First-principles data

With DFT (r2SCAN), we obtain for Ag₃Ca₇N₂ [Cmmm, #65] a mean Bader charge (Ca) of 1.32 e, a mean Bader charge (Ag) of -1.70 e and a mean Bader charge (N) of -2.08 e.
Calculations on AsCr₂S₆Tl₂ [C2/m, #12] with r2SCAN shifted to the HSE06 gap yield a refractive index at 589 nm (at 38° from c) of 3.87, a refractive index at 589 nm (at 23° from a) of 4.03 and a refractive index at 589 nm (along b) of 4.16.